Calculations on Au4LaBa (space group I-4m2) with HSE06 yield an electronic density of states near the Fermi level (within about 0.2 eV) of 0.450 states/eV per atom.
Calculations on a (001)-oriented film of Au2Ba3Ge4 (thickness ≈ 9 Å, indices referred to the ordered cell) with r²SCAN yield an electronic density of states near the Fermi level (within about 0.2 eV) of 0.639 states/eV per atom.
Calculations on the Ru2Mg2P (100) surface (space group P4/mbm) (d_slab = 6.0 Å) with HSE06 (remark: doubtful) yield an electronic density of states near the Fermi level (within about 0.2 eV) of 0.237 states/eV per atom.
Calculations on the (100) surface of TiCo2NiSi2 (space group Pmn21) (7.2 Å film) with r²SCAN yield an electronic density of states near the Fermi level (within about 0.2 eV) of 0.655 states/eV per atom.
With PBEsol, we obtain for the In2Ni9La (100) surface (space group P4/mbm) (d_slab = 4.1 Å) an electronic density of states near the Fermi level (within about 0.2 eV) of 1.192 states/eV per atom, a spin polarization near E_F of -43.46 % and a highest spin moment of any atom of 0.439 Bohr magnetons.
Calculations on the (100) surface of ScNi2Ge2 (space group I4/mmm) (7.7 Å film) with BEEF-vdW yield an electronic density of states near the Fermi level (within about 0.2 eV) of 0.791 states/eV per atom.
With HSEsol, we obtain for the ZnPt2Rh (100) surface (space group I4/mmm) (d_slab = 3.8 Å) an electronic density of states near the Fermi level (within about 0.2 eV) of 0.431 states/eV per atom, a spin polarization near E_F of -30.91 % and a highest spin moment of any atom of 0.811 Bohr magnetons.
Calculations on the Pd4As (101) surface (space group P-421c) (d_slab = 7.6 Å) with TM yield an electronic density of states near the Fermi level (within about 0.2 eV) of 0.614 states/eV per atom.